Simulation summary

the sixth intermediate in the aqueous cleavage of the Si-N bond of Si(NH2)3-NHSi(NH2)3 (a cluster model of silicon nitride) by HF with H3O⁺ (3 further explicit waters, etchant at 1 mol/L, its parts already together, associative path; at this point: adduct) was studied in B3LYP-D4/C-PCM, where its Si-N distance (bond to the leaving group) equals 1.936 Å. Within B3LYP-D4/C-PCM, the intermediate in the aqueous cleavage of the Si-N bond of Si(OH)3-NH2 (a cluster model of silicon nitride) by HCl (3 further explicit waters, etchant at 1 mol/L, its parts already together, associative path; at this point: adduct) is found to have a Si-N distance (bond to the leaving group) of 1.881 Å, a Si-Cl distance (new bond) of 2.434 Å and an angle between the new bond and the bond to the leaving group of 180 degrees. the second intermediate in the aqueous cleavage of the Si-N bond of SiF-NH at a corner of the cage Si4(NH)6, whose other corners bear H (a cluster model of silicon nitride) by water (3 further explicit waters, in pure water, associative path; at this point: adduct) was studied in B3LYP-D4/C-PCM, where its Si-N distance (bond to the leaving group) equals 2.090 Å, its Si-O distance (new bond) equals 1.677 Å and its angle between the new bond and the bond to the leaving group equals 82 degrees. the third transition state in the aqueous cleavage of the Si-N bond of Si(NH2)2-NH in the ring Si(NH2)2NH(SiH2NH) (a cluster model of silicon nitride) by F⁻ (3 further explicit waters, etchant at 1 mol/L, associative path; at this point: Si-N breaks and H transfer) was studied in B3LYP-D4/C-PCM, where its Si-N distance (bond to the leaving group) equals 2.192 Å and its magnitude of the imaginary frequency equals 890 cm-1. the third transition state in the aqueous cleavage of the Si-N bond of SiF3-NH2 (a cluster model of silicon nitride) by HF with H3O⁺ (3 further explicit waters, etchant at 1 mol/L, its parts already together, associative path; at this point: Si-N breaks and 2 H transfers) was studied in B3LYP-D4/C-PCM, where its Si-N distance (bond to the leaving group) equals 2.821 Å and its magnitude of the imaginary frequency equals 146 cm-1. the first intermediate along the Si–N bond-breaking pathway for Si(NH2)F2-N(SiH3)2 (SiN_x cluster model) + HF in water (3 further explicit waters, etchant at 1 mol/L, associative path; at this point: adduct) was studied in B3LYP-D4/C-PCM, where its Si-N distance (bond to the leaving group) equals 1.727 Å. Within ωB97X-D3(BJ), the reactant complex of the gas-phase protolysis Si(CH3)3(N(CH3)2) + HCl → SiCl(CH3)3 + HN(CH3)2 (spin multiplicity 1) is found to have a Si-N distance (bond that the reaction breaks) of 1.83 Å, a Si-N Mayer bond order (bond that the reaction breaks) of 0.83, a H-Cl distance (bond that the reaction breaks) of 1.71 Å, a H-Cl Mayer bond order (bond that the reaction breaks) of 0.52, a Si-Cl distance (bond that the reaction forms) of 3.67 Å and a Si-Cl Mayer bond order (bond that the reaction forms) of 0.06. Within B3LYP-D4/C-PCM, the third intermediate in the aqueous cleavage of the Si-N bond of Si(NH2)2F-NHSiH3 (a cluster model of silicon nitride) by HCl (3 further explicit waters, etchant at 1 mol/L, its parts already together, associative path; at this point: adduct) is found to have a Si-N distance (bond to the leaving group) of 1.942 Å, a Si-O distance (new bond) of 1.649 Å and an angle between the new bond and the bond to the leaving group of 95 degrees.